{"compound": "tiemannite (HgSe)", "system": "W_Hg, 1 out of 16", "method": "TM", "remark": "doubtful: the moment doesn't fit the electron count, so bands are partly filled on this k-mesh", "net spin magnetization integrated over the cell [μB]": 1.042, "largest single-site spin moment (m_max) [μB]": 0.742}
{"compound": "Cd3Zn2S4Te", "space_group": "C2", "system": "Au substituting for Cd (site 1 of 3), 1 in 9", "method": "DSH", "remark": "doubtful: a missing or small moment may come from starting with too little spin, or none", "net spin magnetization integrated over the cell [μB]": 0.000, "largest single-site spin moment (m_max) [μB]": 0.000}
{"compound": "chalcopyrite MgSiAs2", "space_group": "I-42d", "system": "Y substituting for Mg, 1 in 16", "method": "r2SCAN", "remark": "doubtful: the moment doesn't fit the electron count, so bands are partly filled on this k-mesh", "net spin magnetization integrated over the cell [μB]": 0.750, "largest single-site spin moment (m_max) [μB]": 0.167}
{"compound": "Cd4SiSe6", "space_group": "Cc", "system": "In substituting for Si, 1 in 4", "method": "HSE06", "remark": "doubtful", "net spin magnetization integrated over the cell [μB]": 0.984}
{"compound": "Al4 Ga1 In3 P8", "space_group": "Pm", "system": "V_P× (site 2 of 8), calculated in a cell of 32 atoms", "method": "PBEsol", "remark": "doubtful", "net spin magnetization integrated over the cell [μB]": 0.080, "largest single-site spin moment (m_max) [μB]": 0.009}
{"compound": "Cl6 Cs1 In1 Zn1", "space_group": "P312", "system": "V_Cl×, calculated in a cell of 27 atoms", "method": "r2SCAN", "net spin magnetization integrated over the cell [μB]": 1, "largest single-site spin moment (m_max) [μB]": 0.268}
{"compound": "Ba2 Br1 C1 I1 N2", "space_group": "Cm", "system": "S_N (site 1 of 2), 1 out of 8", "method": "PBEsol+D3(BJ)", "net spin magnetization integrated over the cell [μB]": 0.999, "largest single-site spin moment (m_max) [μB]": 0.152}
{"compound": "Lu1 O4 Ta1", "space_group": "P2/c", "system": "P_O (4-fold site), 1 out of 16", "method": "PBEsol", "net spin magnetization integrated over the cell [μB]": 1, "largest single-site spin moment (m_max) [μB]": 0.417}
{"compound": "Ge5 Si3", "space_group": "Pm", "system": "Mn_Si (site 2 of 3), 1 out of 24", "method": "r2SCAN+rVV10", "remark": "doubtful: the moment doesn't fit the electron count, so bands are partly filled on this k-mesh", "net spin magnetization integrated over the cell [μB]": 3.5, "largest single-site spin moment (m_max) [μB]": 3.795}
{"compound": "Al1 In2 P1 Sb2", "space_group": "P3m1", "system": "Hg_In (site 3 of 4), 1 out of 16", "method": "PBEsol", "remark": "doubtful: the moment doesn't fit the electron count, so bands are partly filled on this k-mesh", "net spin magnetization integrated over the cell [μB]": 0.531, "largest single-site spin moment (m_max) [μB]": 0.061}
{"compound": "α-SrSiO3", "space_group": "C2/c", "system": "Ge substituting for O (site 4 of 5), 1 in 18", "method": "r2SCAN", "net spin magnetization integrated over the cell [μB]": 2, "largest single-site spin moment (m_max) [μB]": 0.531}
{"compound": "O7 P2 V1", "space_group": "C2/c", "system": "Ta_V, 1 out of 4", "method": "r2SCAN", "net spin magnetization integrated over the cell [μB]": 4, "largest single-site spin moment (m_max) [μB]": 1.581}